Q: What does DFT-r2SCAN give for antiperovskite Mn4N (Pm-3m)?
A: The highest mode slope is 7.6 cm-1/GPa, the highest mode Gruneisen parameter is 1.64, the least Gruneisen parameter of modes from 50 cm-1 is 0.36 and the bulk modulus is 129 GPa.

Q: What does DFT-r2SCAN give for BaAg2 (P6/mmm)?
A: The highest mode slope is 5.1 cm-1/GPa, the highest mode Gruneisen parameter is 1.40, the least Gruneisen parameter of modes from 50 cm-1 is 0.8 and the bulk modulus is 34 GPa.

Task: estimate the DFT-r2SCAN result for Nb₅B₆ (Cmmm).
Answer: highest mode slope 4.3 cm-1/GPa, highest mode Gruneisen parameter 1.60, least Gruneisen parameter of modes from 50 cm-1 1.24 and bulk modulus 279 GPa

Task: estimate the r2SCAN+rVV10 result for BiInS₃ (Pnma).
Answer: highest mode slope 8.2 cm-1/GPa, highest mode Gruneisen parameter 1.09, least Gruneisen parameter of modes from 50 cm-1 -0.96 and bulk modulus 43 GPa

Task: estimate the DFT-r2SCAN result for strontium vanadate chlorapatite (Sr₅V₃O₁₂Cl).
Answer: highest mode slope 2.1 cm-1/GPa, highest mode Gruneisen parameter 0.13, least Gruneisen parameter of modes from 50 cm-1 0.05 and bulk modulus 57 GPa

Q: What does DFT-r2SCAN give for stannite CuZn₂InS₄ (I4̄2m)?
A: The highest mode slope is 6.2 cm-1/GPa, the highest mode Gruneisen parameter is 1.40, the least Gruneisen parameter of modes from 50 cm-1 is -0.6 and the bulk modulus is 76 GPa.

Q: What does DFT-r2SCAN give for L12 Pd₃Sn (Pm3̄m)?
A: The highest mode slope is 3.2 cm-1/GPa, the highest mode Gruneisen parameter is 2.66, the least Gruneisen parameter of modes from 50 cm-1 is 2.66 and the bulk modulus is 167 GPa.

Task: estimate the r2SCAN+U result for CaV3O7 (Pnma).
Answer: highest mode slope 0.5 cm-1/GPa, highest mode Gruneisen parameter 0.02, least Gruneisen parameter of modes from 50 cm-1 -1.1 and bulk modulus 42 GPa